DFT results

| Compound | Symmetry | Theory | Result |
|---|---|---|---|
| La11In8Ga12ZrO48 | F222 | DFT-r2SCAN | ρ 6.38 g/cm³; decomposition energy (negative if stable) 27 meV per atom; cohesion energy 5.66 eV per atom |
| Co4RuGa intermetallic | C2/m | DFT-r2SCAN | ρ 9.33 g/cm³; decomposition energy (negative if stable) 116 meV per atom; cohesion energy 4.65 eV per atom; N(E_F) 0.84 per eV per atom |
| V3Mn4Al intermetallic | Pmmm | DFT-r2SCAN | ρ 6.12 g/cm³; decomposition energy (negative if stable) 3 meV per atom; cohesion energy 4.10 eV per atom; N(E_F) 0.35 per eV per atom |
| Ca2Rh2Zn intermetallic | Immm | DFT-r2SCAN | ρ 5.82 g/cm³; decomposition energy (negative if stable) -13 meV per atom; cohesion energy 3.79 eV per atom; N(E_F) 0.43 per eV per atom |
| Hf2AuSb3 (hafnium gold antimonide) | P-4m2 | DFT-r2SCAN | ρ 11.22 g/cm³; cohesion energy 4.44 eV per atom; N(E_F) 0.47 per eV per atom |
| Cu2CdGeTe3Se | Cm | r2SCAN+rVV10 | ρ 5.99 g/cm³; decomposition energy (negative if stable) 24 meV per atom; cohesion energy 3.21 eV per atom |
| Ag2CoO5 (silver cobalt oxide) | C2/c | DFT-r2SCAN | ρ 6.44 g/cm³; decomposition energy (negative if stable) 283 meV per atom; cohesion energy 3.35 eV per atom; N(E_F) 0.24 per eV per atom |
| Ag8Au intermetallic | I4/mmm | r2SCAN+rVV10 | ρ 11.54 g/cm³; decomposition energy (negative if stable) -1 meV per atom; cohesion energy 3.27 eV per atom; N(E_F) 0.26 per eV per atom |